gaseous YBr2, name: yttrium dibromide / ωB97M-V//ωB97X-D3(BJ) / proportion of Y 5s character in the vertically ionised molecular orbital 60 % / proportion of Y 4d character in the vertically ionised molecular orbital 24 % / ionized-orbital character not attributable to occupied free-atom shells (vertical ionization) 14 % / r.m.s. radius of the orbital that loses an electron on vertical ionisation 1.9 Å
gaseous Y(OMe), name: methoxoyttrium / ωB97M-V//ωB97X-D3(BJ) / proportion of Y 5s character in the vertically ionised molecular orbital 88 % / proportion of Y 4d character in the vertically ionised molecular orbital 6 % / ionized-orbital character not attributable to occupied free-atom shells (vertical ionization) 5 % / r.m.s. radius of the orbital that loses an electron on vertical ionisation 2.2 Å